First-principles data

At the DFT (r2SCAN) level, the Hf2Rh2In(100) surface in P4/mbm, #127 (3.8 Å thin film) shows a ⟨d_NN⟩ of 2.695 angstrom, a film thickness measured between the outermost atomic centers of 2.619 angstrom and a shortest interatomic distance d_min of 2.601 angstrom.
According to DFT (r2SCAN), the (010) surface of Ta5W in Cmmm (20.8 Å film) has a ⟨d_NN⟩ of 2.788 angstrom, a film thickness measured between the outermost atomic centers of 18.50 angstrom and a shortest interatomic distance d_min of 2.733 angstrom.
At the DFT (r2SCAN) level, the Sc3Zr(11-20) surface in P-6m2, #187 (4.9 Å thin film) shows a ⟨d_NN⟩ of 3.045 angstrom, a film thickness measured between the outermost atomic centers of 3.177 angstrom and a shortest interatomic distance d_min of 2.985 angstrom.
At the DFT (PBEsol) level, the (110) surface of Mn2PtPd in Pmmm (4.4 Å film) (remark: not the ground state) shows a ⟨d_NN⟩ of 2.586 angstrom, a film thickness measured between the outermost atomic centers of 2.349 angstrom and a shortest interatomic distance d_min of 2.579 angstrom.
According to hybrid DFT (HSE06), the chalcopyrite Ga2AsSb(110) surface (4.2 Å thin film) has a ⟨d_NN⟩ of 2.461 angstrom, a film thickness measured between the outermost atomic centers of 2.921 angstrom and a shortest interatomic distance d_min of 2.403 angstrom.
At the hybrid DFT (HSE06) level, the KN3(11-20) surface in R-3m, #166 (8.3 Å thin film) shows a ⟨d_NN⟩ of 1.575 angstrom, a film thickness measured between the outermost atomic centers of 6.206 angstrom and a shortest interatomic distance d_min of 1.173 angstrom.
At the DFT (PBEsol) level, a (11-20)-cut slab of TiSe (thickness of about 8 Å, with substitution of the outermost Se by Te) shows a ⟨d_NN⟩ of 2.521 angstrom, a thickness t measured between outermost atomic centres of 7.707 angstrom and a d_NN between a substituted site and the rest of the film of 2.718 angstrom.
At the DFT (r2SCAN) level, SrMo3W3S8 in P1, #1 (remark: doubtful: the cells may differ in a second way, such as a distortion that only some of them made, so their differences needn't come from the stated change) shows a ⟨d_NN⟩ of 2.448 angstrom, a lattice parameter along the a axis of 6.576 angstrom, a length of lattice vector b of 6.622 angstrom, a cell length c of 6.685 angstrom, an average distance d_avg from Mo to the 9 nearest atoms of 2.583 angstrom and an average distance d_avg from W to the 9 nearest atoms of 2.568 angstrom.
According to DFT (r2SCAN), the SrNiGe2(100) surface in Cmmm, #65 (6.2 Å thin film) has a ⟨d_NN⟩ of 2.609 angstrom, a film thickness measured between the outermost atomic centers of 4.642 angstrom and a shortest interatomic distance d_min of 2.319 angstrom.
According to hybrid DFT (HSE06), the CsZnBr3(110) surface in C2/m, #12 (7.7 Å thin film) has a ⟨d_NN⟩ of 2.643 angstrom, a film thickness measured between the outermost atomic centers of 6.644 angstrom and a shortest interatomic distance d_min of 2.338 angstrom.
According to DFT (PBEsol), a (010)-cut slab of Co2Pt2NiAl (ca. 7 Å thick, in the ordered crystal's own setting, outermost Al sites occupied by Cu) has a ⟨d_NN⟩ of 2.473 angstrom, a thickness t measured between outermost atomic centres of 5.467 angstrom and a d_NN between a substituted site and the rest of the film of 2.539 angstrom.
According to DFT (PBEsol), the SrMg4(101) surface in I4/m, #87 (12.8 Å thin film) has a ⟨d_NN⟩ of 3.062 angstrom, a film thickness measured between the outermost atomic centers of 11.82 angstrom and a shortest interatomic distance d_min of 2.957 angstrom.
According to DFT (PBEsol), the CaCuBi(100) surface in P4/nmm, #129 (11.3 Å thin film) has a ⟨d_NN⟩ of 2.768 angstrom, a film thickness measured between the outermost atomic centers of 9.590 angstrom and a shortest interatomic distance d_min of 2.656 angstrom.
According to DFT (r2SCAN), the (11-20) surface of Ga4NP2As in P3m1 (9.3 Å film) has a ⟨d_NN⟩ of 2.175 angstrom, a film thickness measured between the outermost atomic centers of 8.569 angstrom and a shortest interatomic distance d_min of 1.844 angstrom.
At the DFT (r2SCAN) level, the Pt5Al(100) surface in C2/m, #12 (17.2 Å thin film) shows a ⟨d_NN⟩ of 2.649 angstrom, a film thickness measured between the outermost atomic centers of 15.04 angstrom and a shortest interatomic distance d_min of 2.593 angstrom.
According to DFT (r2SCAN), the La3Ga3Ge(010) surface in Imm2, #44 (8.8 Å thin film) has a ⟨d_NN⟩ of 2.787 angstrom, a film thickness measured between the outermost atomic centers of 6.926 angstrom and a shortest interatomic distance d_min of 2.504 angstrom.